Relaxed structures from a DFT study of interstitial Ni at the As core of the Frank partial of vacancy type in GaAs (F-43m)

They can include metastable forms and reference structures, such as a clean host or a free molecule. Learned potentials proposed many of the starting structures, and made any amorphous part.

The defect in the dipole's cell (As308Ga308Ni, charge +1, net moment 1 μB), relaxed in r2SCAN:
617
Lattice="21.3215 -21.2769 -1.8854 20.0624 21.2769 1.9412 0 0 16.0337" pbc="T T T"
Ga 10.26 -3.704 -0.056
Ga 23.983 -14.345 0.043
As 24.01 -11.881 0.045
Ga 26.341 -11.062 0.019
As 26.317 -8.595 0.037
Ga 28.54 -7.572 0.037
Ga 7.86 -6.686 0.035
As 21.716 -5.313 0.048
As 28.506 -5.17 0.041
As 14.846 -4.967 0.05
Ga 24.019 -4.551 0.043
As 7.893 -4.223 0.022
Ga 3.347 -2.995 0.026
As 24.1 -2.114 0.037
Ga 29.532 -1.676 0.04
Ga 26.361 -1.22 0.022
As 3.483 -0.514 0.04
As 37.717 -0.34 0.045
As 19.119 -18.337 0.085
Ga 21.506 -17.578 0.086
As 21.617 -15.117 0.062
Ga 16.963 -14.102 0.071
As 17.02 -11.637 0.064
As 30.849 -11.097 0.054
Ga 19.367 -10.952 0.06
Ga 12.441 -10.424 0.071
As 19.394 -8.5 0.056
As 12.455 -7.97 0.08
Ga 21.718 -7.76 0.051
Ga 14.821 -7.404 0.051
As 33.078 -7.376 0.054
Ga 35.289 -6.214 0.063
Ga 17.194 -4.34 0.055
Ga 30.551 -3.85 0.053
As 35.287 -3.698 0.057
Ga 37.648 -2.832 0.056
As 17.241 -1.915 0.07
Ga 19.559 -1.175 0.056
Ga 12.627 -0.801 0.063
As 12.689 1.532 0.839
Ga 9.451 7.714 1.841
As 7.435 6.151 1.937
As 14.093 7.735 1.917
Ga 11.705 11.426 1.937
Ga 27.496 -14.304 2.023
As 27.512 -11.791 2.048
Ga 25.172 -7.778 2.045
As 8.963 -7.596 2.047
As 25.159 -5.323 2.047
Ga 27.407 -4.367 2.047
As 4.485 -3.882 2.029
Ga 6.866 -3.253 2.045
As 27.718 -1.937 2.044
Ga 22.993 -1.255 2.045
As 34.071 -0.287 2.04
Ga 4.794 0.283 2.012
Ga 38.956 0.462 2.047
Ga 31.875 1.002 2.028
As 22.978 1.173 2.037
Ga 25.288 1.95 2.029
Ga 18.507 2.105 2.037
As 4.982 2.789 1.989
Ga 7.398 3.549 1.997
As 32.163 3.48 2.017
Ga 34.549 4.034 2.019
As 25.294 4.356 2.017
As 18.506 4.533 2.016
Ga 27.643 4.918 2.015
Ga 20.807 5.303 2.009
As 34.667 6.518 2.007
As 27.728 7.349 2
As 20.843 7.739 1.989
Ga 30.11 7.849 2.002
Ga 23.16 8.468 1.993
Ga 16.345 8.624 1.963
As 30.134 10.303 1.993
As 23.189 10.908 1.98
As 16.336 11.064 1.962
Ga 25.529 11.576 1.984
Ga 18.638 11.878 1.971
As 25.558 14.02 1.972
As 18.649 14.332 1.958
Ga 20.984 15.096 1.965
As 21.042 17.553 1.955
As 22.695 -18.41 2.091
Ga 17.95 -17.486 2.088
As 25.149 -15.154 2.058
As 18.085 -15.009 2.073
Ga 20.45 -14.278 2.068
As 20.506 -11.814 2.063
As 13.563 -11.346 2.065
Ga 22.847 -11.053 2.052
Ga 15.916 -10.724 2.069
Ga 29.687 -10.537 2.075
As 22.86 -8.593 2.054
As 15.935 -8.272 2.067
As 29.759 -8.086 2.07
Ga 18.283 -7.629 2.062
Ga 11.312 -6.998 2.054
Ga 31.899 -6.726 2.065
As 18.299 -5.189 2.062
As 11.32 -4.513 2.053
Ga 20.616 -4.46 2.055
Ga 13.727 -4.15 2.064
As 31.887 -4.224 2.059
Ga 34.061 -2.904 2.055
As 20.683 -2.02 2.052
As 13.697 -1.747 2.075
Ga 16.075 -1.082 2.052
As 7.117 -0.762 2.053
As 16.225 1.32 2.053
Ga 13.91 5.343 2.084
As 11.456 4.97 2.301
As 12.671 1.578 3.329
As 10.847 7.028 3.686
Ga 12.907 8.373 3.909
As 12.912 10.791 3.942
As 17.509 17.611 3.949
As 19.971 20.876 3.942
As 12.459 -7.954 4.036
Ga 3.349 -2.978 4.023
As 17.232 -1.9 4.046
Ga 29.53 -1.681 4.02
Ga 19.55 -1.166 4.041
As 3.492 -0.492 3.994
As 37.714 -0.344 4.049
Ga 1.16 0.394 3.989
As 30.534 0.509 4.037
Ga 35.365 0.527 4.036
As 26.388 1.153 4.046
Ga 21.844 2.017 4.036
Ga 15.015 2.165 3.968
As 8.543 2.601 4.015
As 35.628 3.055 4.028
Ga 3.765 3.646 3.978
As 28.735 4.114 4.038
As 21.897 4.45 4.022
Ga 31.126 4.475 4.034
As 15.128 4.556 4.022
Ga 24.21 5.187 4.034
Ga 17.407 5.37 4.017
As 31.221 6.93 4.012
Ga 33.588 7.473 4.015
As 24.27 7.614 3.998
As 17.438 7.8 3.981
Ga 26.614 8.26 3.983
Ga 19.739 8.589 3.995
As 26.647 10.691 3.982
As 19.76 11.034 3.98
Ga 29.023 11.223 3.994
Ga 15.156 11.815 3.962
Ga 22.084 11.783 3.984
As 22.118 14.236 3.972
As 15.162 14.286 3.952
Ga 24.469 14.929 3.98
Ga 17.48 15.145 3.959
Ga 19.876 18.4 3.954
As 19.12 -18.34 4.095
Ga 21.507 -17.583 4.096
As 21.604 -15.121 4.079
Ga 23.961 -14.347 4.069
Ga 16.966 -14.108 4.078
As 23.989 -11.883 4.067
As 17.024 -11.643 4.07
Ga 26.304 -11.051 4.055
Ga 19.374 -10.955 4.071
Ga 12.449 -10.409 4.053
As 26.302 -8.588 4.059
As 19.397 -8.503 4.067
Ga 21.723 -7.765 4.063
Ga 28.517 -7.555 4.071
Ga 14.822 -7.384 4.078
As 33.081 -7.422 4.061
Ga 7.866 -6.676 4.057
Ga 35.286 -6.236 4.067
As 21.718 -5.317 4.06
As 28.497 -5.16 4.064
As 14.841 -4.944 4.088
Ga 24.022 -4.558 4.057
Ga 17.189 -4.325 4.062
As 7.903 -4.207 4.063
Ga 30.551 -3.854 4.064
As 35.285 -3.713 4.055
Ga 37.644 -2.839 4.064
As 24.097 -2.12 4.055
Ga 26.357 -1.226 4.054
Ga 12.663 -0.755 4.088
Ga 8.244 0.085 4.123
As 19.536 1.267 4.07
Ga 10.963 3.296 4.072
Ga 10.265 -3.671 4.155
As 10.337 -1.243 4.79
Ga 28.607 1.826 4.797
Ga 9.56 7.41 5.793
As 7.375 6.156 5.9
As 13.994 7.567 5.931
As 9.602 9.946 5.878
Ga 11.696 11.365 5.946
Ga 27.508 -14.316 6.044
Ga 29.735 -10.648 6.017
As 29.789 -8.169 6.04
As 4.47 -3.867 6.032
As 34.13 -0.322 6.047
Ga 4.664 0.328 6.014
Ga 31.934 0.878 6.037
As 22.927 1.165 6.039
Ga 25.208 1.915 6.035
As 4.958 2.811 5.983
As 32.161 3.414 6.025
Ga 7.371 3.608 5.994
Ga 34.536 4.024 6.03
As 25.33 4.342 6.022
As 18.486 4.547 6.041
Ga 13.882 5.123 6.027
Ga 27.666 5.054 6.02
Ga 20.795 5.294 6.027
As 34.668 6.509 6.021
As 27.716 7.449 6.007
As 20.854 7.734 5.996
Ga 30.114 7.869 6.01
Ga 16.255 8.541 5.978
Ga 23.17 8.473 6.001
As 30.144 10.32 6.001
As 23.196 10.912 5.989
As 16.294 11.001 5.968
Ga 25.541 11.563 5.994
Ga 18.604 11.851 5.978
As 25.568 14.015 5.986
As 18.634 14.312 5.966
Ga 20.975 15.09 5.971
As 21.042 17.552 5.959
As 22.698 -18.411 6.104
Ga 17.949 -17.484 6.096
As 25.156 -15.157 6.074
As 18.086 -15.007 6.087
Ga 20.451 -14.278 6.087
As 20.508 -11.815 6.08
As 27.517 -11.811 6.056
As 13.553 -11.325 6.07
Ga 22.848 -11.053 6.08
Ga 15.915 -10.737 6.073
As 22.861 -8.593 6.072
As 15.937 -8.291 6.069
Ga 25.174 -7.781 6.073
As 8.985 -7.601 6.055
Ga 18.28 -7.629 6.069
Ga 11.367 -7.11 6.065
Ga 31.901 -6.75 6.062
As 25.161 -5.325 6.067
As 18.291 -5.19 6.066
As 11.41 -4.678 6.065
Ga 20.606 -4.462 6.06
Ga 27.411 -4.373 6.074
As 31.892 -4.239 6.062
Ga 13.735 -3.998 6.076
Ga 6.833 -3.19 6.05
Ga 34.077 -2.929 6.061
As 20.647 -2.025 6.056
As 27.733 -1.942 6.06
As 13.834 -1.536 6.099
Ga 22.962 -1.263 6.051
Ga 16.186 -1.016 6.059
As 6.92 -0.653 6.06
Ga 38.963 0.458 6.055
As 16.015 1.39 6.085
Ga 18.361 2.124 6.053
As 12.072 3.487 6.234
As 10.373 -1.204 7.319
Ga 28.606 1.827 7.27
As 10.703 6.895 7.839
Ga 8.328 0.189 7.935
Ga 12.831 8.238 7.932
As 12.884 10.697 7.948
As 19.995 20.879 7.949
Ga 7.872 -6.668 8.048
As 7.916 -4.197 8.029
Ga 10.275 -3.638 7.965
Ga 3.353 -2.971 8.035
Ga 26.349 -1.218 8.041
As 3.497 -0.485 8.041
Ga 1.162 0.394 8.025
As 30.532 0.506 8.035
As 26.386 1.16 8.029
As 19.542 1.266 8.029
Ga 21.847 2.017 8.042
As 8.591 2.807 8.005
As 35.629 3.052 8.034
Ga 3.771 3.644 7.989
As 28.734 4.12 8.007
As 21.904 4.45 8.029
Ga 31.127 4.476 8.013
Ga 24.214 5.187 8.01
As 31.222 6.931 8.012
Ga 33.584 7.487 8.018
As 24.271 7.615 8.009
As 17.44 7.792 7.981
Ga 26.615 8.258 8.028
Ga 19.74 8.587 7.989
As 26.649 10.689 8.008
As 19.757 11.033 7.982
Ga 29.023 11.223 8.005
Ga 15.122 11.78 7.963
Ga 22.082 11.785 7.988
As 22.117 14.239 7.977
As 15.15 14.263 7.959
Ga 24.467 14.94 7.98
Ga 17.471 15.136 7.966
As 17.508 17.606 7.955
Ga 19.88 18.401 7.961
As 19.119 -18.336 8.101
Ga 21.506 -17.578 8.103
As 21.621 -15.117 8.093
Ga 23.989 -14.348 8.095
Ga 16.965 -14.103 8.089
As 24.016 -11.885 8.086
As 17.022 -11.639 8.082
Ga 26.349 -11.073 8.092
Ga 19.369 -10.952 8.08
Ga 12.443 -10.419 8.085
As 26.324 -8.607 8.076
As 19.393 -8.5 8.074
As 12.457 -7.962 8.093
Ga 21.716 -7.76 8.072
Ga 28.565 -7.621 8.067
Ga 14.821 -7.391 8.061
As 33.08 -7.429 8.066
Ga 35.283 -6.24 8.077
As 21.711 -5.312 8.066
As 28.526 -5.206 8.064
As 14.843 -4.952 8.053
Ga 24.013 -4.551 8.063
Ga 17.188 -4.32 8.068
Ga 30.555 -3.858 8.064
As 35.286 -3.717 8.071
Ga 37.644 -2.841 8.071
As 24.09 -2.114 8.054
As 17.226 -1.895 8.082
Ga 29.529 -1.685 8.05
Ga 19.545 -1.166 8.071
Ga 12.683 -0.596 8.088
As 37.714 -0.346 8.061
Ga 35.365 0.525 8.057
Ga 10.713 4.377 8.058
As 15.094 4.54 8.071
Ga 17.375 5.364 8.054
Ga 14.924 2.137 8.197
As 12.567 1.741 8.869
Ga 9.467 7.553 9.823
As 7.378 6.147 9.943
As 14.073 7.689 9.95
As 9.564 10.019 9.947
As 4.502 -3.862 10.034
Ga 6.887 -3.207 10.028
As 27.716 -1.942 10.047
As 7.163 -0.696 10.001
Ga 4.808 0.29 10.02
Ga 31.875 1 10.043
As 22.974 1.177 10.049
Ga 25.284 1.954 10.043
As 4.966 2.792 10.006
As 32.164 3.479 10.032
Ga 7.361 3.576 9.986
Ga 34.55 4.033 10.035
As 25.292 4.359 10.033
As 18.511 4.535 10.045
Ga 27.643 4.918 10.03
Ga 20.81 5.305 10.034
As 34.668 6.517 10.023
As 27.731 7.349 10.016
As 20.847 7.742 10.003
Ga 30.112 7.848 10.018
Ga 23.164 8.474 10.008
Ga 16.329 8.607 9.977
As 30.138 10.303 10.009
As 23.195 10.915 9.995
As 16.314 11.046 9.973
Ga 11.709 11.357 9.954
Ga 25.537 11.587 9.999
Ga 18.622 11.872 9.981
As 25.57 14.033 9.986
As 18.645 14.327 9.972
Ga 20.984 15.1 9.979
As 21.047 17.559 9.969
As 22.691 -18.415 10.109
Ga 17.951 -17.486 10.105
As 25.187 -15.171 10.105
As 18.085 -15.009 10.094
Ga 27.565 -14.357 10.093
Ga 20.45 -14.279 10.094
As 20.506 -11.815 10.084
As 27.561 -11.841 10.108
As 13.562 -11.346 10.078
Ga 22.846 -11.052 10.083
Ga 15.914 -10.721 10.081
Ga 29.789 -10.672 10.144
As 22.861 -8.592 10.074
As 15.932 -8.269 10.076
As 29.804 -8.175 10.088
Ga 25.174 -7.779 10.071
As 8.967 -7.596 10.056
Ga 18.279 -7.623 10.076
Ga 11.315 -6.99 10.066
Ga 31.904 -6.743 10.069
As 25.159 -5.323 10.063
As 18.293 -5.182 10.073
As 11.325 -4.505 10.063
Ga 20.609 -4.455 10.07
Ga 27.41 -4.372 10.051
As 31.894 -4.235 10.063
Ga 13.73 -4.128 10.064
Ga 34.064 -2.906 10.066
As 20.675 -2.015 10.066
As 13.694 -1.728 10.061
Ga 22.984 -1.251 10.06
Ga 16.069 -1.067 10.08
As 34.072 -0.288 10.054
Ga 38.956 0.463 10.059
As 16.233 1.331 10.072
Ga 18.508 2.105 10.058
Ga 13.993 5.292 10.094
As 11.579 4.758 10.444
As 12.74 1.482 11.396
As 10.868 6.819 11.688
Ga 12.885 8.322 11.946
As 12.458 -7.96 12.046
Ga 3.346 -2.993 12.028
Ga 29.532 -1.681 12.029
As 3.482 -0.513 11.986
Ga 1.158 0.39 11.998
Ga 35.367 0.529 12.05
Ga 15.036 2.143 12.008
As 8.513 2.52 12.003
As 35.629 3.056 12.044
Ga 3.761 3.628 12.002
As 21.901 4.451 12.043
Ga 31.126 4.475 12.049
As 31.221 6.929 12.029
Ga 33.587 7.472 12.029
As 24.272 7.616 12.013
As 17.44 7.798 11.995
Ga 26.615 8.262 11.998
Ga 19.742 8.59 12.006
As 26.649 10.693 11.997
As 12.889 10.762 11.982
As 19.758 11.037 11.99
Ga 29.026 11.224 12.007
Ga 15.136 11.795 11.974
Ga 22.085 11.789 11.995
As 22.125 14.244 11.984
As 15.158 14.273 11.968
Ga 24.478 14.944 11.991
Ga 17.475 15.139 11.973
As 17.507 17.607 11.963
Ga 19.873 18.397 11.967
As 19.969 20.874 11.953
As 19.122 -18.337 12.113
Ga 21.51 -17.585 12.116
As 21.615 -15.122 12.099
Ga 23.978 -14.352 12.094
Ga 16.961 -14.106 12.093
As 24.002 -11.886 12.086
As 17.019 -11.641 12.085
Ga 26.328 -11.068 12.085
Ga 19.367 -10.952 12.086
Ga 12.448 -10.413 12.066
As 26.314 -8.598 12.074
As 19.393 -8.5 12.079
Ga 21.718 -7.76 12.077
Ga 28.532 -7.564 12.058
Ga 14.821 -7.388 12.087
As 33.102 -7.355 12.078
Ga 7.862 -6.684 12.06
Ga 35.304 -6.202 12.082
As 21.715 -5.312 12.072
As 28.503 -5.166 12.057
As 14.841 -4.949 12.088
Ga 24.018 -4.551 12.067
Ga 17.189 -4.328 12.08
As 7.897 -4.218 12.051
Ga 30.554 -3.854 12.063
As 35.294 -3.691 12.07
Ga 37.652 -2.827 12.078
As 24.097 -2.115 12.065
As 17.232 -1.904 12.065
Ga 19.55 -1.168 12.062
Ga 26.359 -1.225 12.062
Ga 12.673 -0.823 12.116
As 37.719 -0.336 12.065
Ga 8.229 0.023 12.129
As 30.536 0.509 12.052
As 26.388 1.154 12.057
As 19.548 1.264 12.085
Ga 21.853 2.017 12.055
Ga 10.957 3.042 12.07
As 28.736 4.115 12.053
As 15.129 4.536 12.083
Ga 24.213 5.188 12.052
Ga 17.412 5.367 12.051
Ga 10.262 -3.699 12.168
As 10.332 -1.282 12.811
Ga 28.607 1.827 12.811
Ga 9.941 6.114 13.914
Ga 29.782 -10.568 13.988
As 4.444 -3.899 14.045
Ga 6.808 -3.265 14.046
As 6.864 -0.76 14.027
Ga 4.621 0.256 14.028
As 4.919 2.721 14.005
Ga 7.32 3.425 13.999
As 32.16 3.416 14.042
Ga 34.535 4.025 14.046
As 25.335 4.34 14.039
Ga 27.669 5.055 14.035
Ga 20.8 5.294 14.049
As 7.444 5.91 13.954
As 34.665 6.51 14.037
As 27.715 7.45 14.023
As 14.021 7.64 13.975
As 20.855 7.733 14.01
Ga 30.113 7.869 14.026
Ga 23.17 8.471 14.015
Ga 16.29 8.575 13.993
As 9.774 9.934 13.99
As 30.142 10.319 14.016
As 23.192 10.91 14.002
As 16.304 11.028 13.986
Ga 11.69 11.461 13.981
Ga 25.537 11.561 14.007
Ga 18.613 11.86 13.99
As 25.563 14.011 13.998
As 18.638 14.319 13.981
Ga 20.977 15.089 13.984
As 21.039 17.549 13.972
As 22.703 -18.414 14.125
Ga 17.949 -17.484 14.114
As 25.203 -15.167 14.078
As 18.081 -15.006 14.101
Ga 27.591 -14.355 14.064
Ga 20.445 -14.277 14.097
As 20.502 -11.813 14.09
As 27.58 -11.826 14.055
As 13.551 -11.325 14.087
Ga 22.841 -11.049 14.084
Ga 15.912 -10.736 14.09
As 22.86 -8.589 14.08
As 15.934 -8.29 14.084
As 29.779 -8.102 14.055
Ga 25.172 -7.771 14.073
As 8.976 -7.606 14.068
Ga 18.278 -7.632 14.084
Ga 11.362 -7.137 14.078
Ga 31.896 -6.711 14.075
As 25.161 -5.317 14.072
As 18.293 -5.194 14.081
As 11.409 -4.712 14.075
Ga 20.608 -4.464 14.077
Ga 27.413 -4.366 14.068
As 31.886 -4.207 14.077
Ga 13.741 -4.052 14.093
Ga 34.078 -2.915 14.077
As 20.655 -2.028 14.073
As 27.74 -1.938 14.062
As 13.841 -1.601 14.116
Ga 22.97 -1.264 14.068
Ga 16.191 -1.047 14.091
As 34.133 -0.314 14.064
Ga 38.967 0.462 14.071
Ga 31.935 0.881 14.053
As 22.933 1.164 14.058
As 16.049 1.363 14.099
Ga 25.214 1.913 14.051
Ga 18.392 2.117 14.073
As 11.643 4.169 14.149
As 18.49 4.542 14.068
Ga 13.919 5.221 14.07
As 10.311 -1.282 15.335
Ga 28.607 1.831 15.284
As 10.633 7.573 15.762
Ga 8.171 -0.028 15.97
Ga 1.16 0.391 16.045
As 26.391 1.159 16.047
As 8.447 2.451 16.03
Ga 3.781 3.63 16.01
As 28.735 4.123 16.023
As 21.91 4.446 16.047
Ga 31.127 4.477 16.03
Ga 24.219 5.185 16.026
As 31.22 6.932 16.029
Ga 33.582 7.487 16.035
As 24.269 7.612 16.025
As 17.444 7.795 15.998
Ga 26.612 8.256 16.045
Ga 12.912 8.451 15.956
Ga 19.745 8.583 16.006
As 26.643 10.686 16.024
As 12.949 10.863 15.972
As 19.752 11.029 15.998
Ga 29.016 11.219 16.02
Ga 22.077 11.775 16.004
Ga 15.181 11.857 15.993
As 22.105 14.226 15.993
As 15.176 14.32 15.978
Ga 24.452 14.916 15.997
Ga 17.494 15.163 15.984
As 17.519 17.626 15.972
Ga 19.889 18.408 15.977
As 20 20.882 15.964
As 30.533 0.514 16.052
Ga 35.367 0.529 16.077
As 19.553 1.257 16.053
Ga 21.857 2.013 16.063
As 35.628 3.054 16.051
As 15.046 4.563 16.109
Ni 11.013 5.284 16.117
Ga 17.359 5.366 16.065
Ga 15.015 2.173 16.179
Ga 10.845 2.992 16.194
